First-principles data

NbSi2C3 (#119) (-1% [001] uniaxial strain) was studied in PET-OMat-S (machine-learned potential), where its V/N equals 11.7 Å³ per atom.